First-principles data

gaseous InCl2(iPr-amd), name: dichloro(N,N'-diisopropylacetamidinato)indium | binary-encounter-Bethe (BEB) theory on Hartree-Fock orbitals with an ωB97M-V threshold (remark: not checked against measurements) | electron-impact total ionization cross section (TICS) at 70 eV 32.4 Å² | electron-impact total ionization cross section (TICS) at 100 eV 31.9 Å² | electron-impact total ionization cross section (TICS) at 200 eV 25.7 Å² | electron-impact total ionization cross section (TICS) at 500 eV 15.3 Å² | electron-impact total ionization cross section (TICS) at 1000 eV 9.33 Å²
O vacancy adjacent to the Si(001)/SiO<sub>2</sub> interface in model 2, 1.4 Å into the Si from interface 1, total charge 0, reaction: Si-Si + HCl → Si-Cl + H-Si | r2SCAN+rVV10 + transition-state theory with a kT/h prefactor (remark: one path at one site in one model; may include a change elsewhere in the stack; not checked against measurements) | order of magnitude, log10(k/s⁻¹), of the forward rate with zero-point vibrational energy correction at 125 °C -2.3 | order of magnitude, log10(k/s⁻¹), of the forward rate with zero-point vibrational energy correction at 400 °C 4.1 | log10 k<sub>r</sub> (s⁻¹, ZPE-corrected, T = 125 °C) -2.7 | log10 k<sub>r</sub> (s⁻¹, ZPE-corrected, T = 400 °C) 3.9
the reaction HCOOH* → COOH* + H* on Ru(10-15) precovered with 1.2 dmbd per nm², 1.69 nm² cell, dmbd: 2,3-dimethylbutadiene | rev-vdW-DF2 (remark: this method missed its lab check on clean surfaces' barriers; an adsorbed state may be short-lived) | barrier height from the adsorbed reactant to the transition state 0.48 eV
the reaction Zr(MeCp)2(CH3)* → Zr(MeCp)(CH3)* + (MeCp)* on Al-terminated D023-ZrAl3(110) | rev-vdW-DF2 (remark: this method missed its lab check; the barrier may be far too high, as the path may not begin at the reactant's lowest pose; an earlier saddle may be higher) | barrier height from the adsorbed reactant to the transition state 0.90 eV
N<sub>3</sub>Ta<sub>4</sub> [I4/mmm], manganese-for-tantalum substitution (MnTa), vacancy-ordered rock-salt structure, lowest-energy inequivalent site | r2SCAN meta-GGA (remark: not checked against measurements; the ideal crystal is unstable in this method) | Mn impurity formation energy, referenced to bulk Mn and bulk Ta 0.67 eV
bare MgO(100), reaction Mg* + 2 HCl(g) + THF(g) → Mg vacancy holding 2 H + MgCl2(THF)(g) at a top Mg atom (originally bonded to 5 O), 1.41 nm² cell | ωB97M-V//r2SCAN+rVV10 (remark: not checked against measurements) | overall reaction energy, normalised to the number of atoms removed -0.25 eV
Si–Si bond oxidation in SiH<sub>2</sub>(SiH<sub>3</sub>)-SiH<sub>3</sub> (Si cluster model) by aqueous HO<sub>2</sub>⁻, additional explicit waters: none, etchant: 1 mol/L, oxidation mechanism: stepwise | PBE0-D3(BJ)/SMD//B3LYP-D4 (remark: this method missed its lab check; with so few waters the barrier may be far off) | effective activation Gibbs energy at 25 °C (maximum rise above the lowest preceding minimum, reactants included) 33.6 kJ mol⁻¹ | base-10 logarithm of the per-bond Eyring rate in s⁻¹ at 25 °C and an etchant concentration of 1 mol L⁻¹ 6.9
amorphous indium tungsten oxide (In:W = 5:1 in atomic ratio) with interstitial hydrogen | r2SCAN meta-GGA (remark: a learned potential made the glass; not checked against measurements; the RPA puts such levels lower in energy; single trapped electrons weren't searched, and may be lower in hybrids) | between-sample standard deviation of the +1/-1 thermodynamic transition level, with each charge state at its energetically most favorable site and the -1 state restricted to the hydride 0.09 eV | standard deviation over samples of the +1/-1 occupancy level, each charge at its most stable site 0.10 eV
aqueous cleavage of the Si-As bond of SiH2(OH)-AsH2 (a cluster model of arsenic-doped silicon) by HF2⁻ with NH4⁺, 3 additional explicit water molecules, 1 M preassociated etchant, associative pathway | ωB97M-V/SMD//B3LYP-D4 (remark: this method missed its lab check) | electronic energy ΔE of the prereaction complex referenced to the free reactants -30.3 kJ mol⁻¹ | electronic energy of TS1 (Si–F bond formation and H transfer) relative to the separated reactants -3.2 kJ mol⁻¹ | electronic energy of the intermediate (IM, adduct) relative to the separated-reactant asymptote -23.5 kJ mol⁻¹ | relative electronic energy of transition state 2 (Si-As scission and H transfer, separated reactants as zero) -3.1 kJ mol⁻¹ | relative electronic energy of the product complex (separated reactants set to zero) -134.1 kJ mol⁻¹
interstitial H in amorphous In2O3 (in cells of 150 atoms), 150-atom sample no. 2 | HSE06 (relaxed in HSE06) (remark: a learned potential made the glass; not checked against measurements; the RPA puts such levels lower in energy) | E<sub>CBM</sub> − ε(+1/-1) for the lowest-energy site at each q (hydride only at q = -1) -1.46 eV | E<sub>C</sub> − ε(+1/-1) with each charge state at its lowest-energy site -1.34 eV
reaction AlH(CH3)2* → AlH(CH3)* + CH3* on Al-terminated γ-TiAl(110) precovered with 4.4 N(CH3)2 per nm², A = 1.37 nm² | optB88-vdW//rev-vdW-DF2 (remark: the same calculation in rev-vdW-DF2 missed its lab check on clean surfaces' barriers; the layer rearranges into a higher form than its reference, and a lower one may exist; only an estimate, as no saddle converged; the clean surface's value is doubtful; further bonds break past the saddle) | difference in gas-referenced transition-state energy between the covered and clean surfaces (covered − clean) 1.06 eV
β-Si<sub>3</sub>N<sub>4</sub>(0001) slab with 6.0 NH<sub>2</sub> and 6.0 NH surface sites per nm², reaction N-H* + TiCp(NMe2)3 → N-Ti(C5H5)(NMe2)2* + HNMe2 (first ligand exchange), simulation cell of area 1.50 nm² | HSE06-D3(BJ)//r2SCAN+rVV10 (remark: r2SCAN+rVV10 missed its lab check on barriers; includes a rearrangement after desorption) | effective barrier with desorption included (largest climb from any state to a later one along the reaction path) 1.56 eV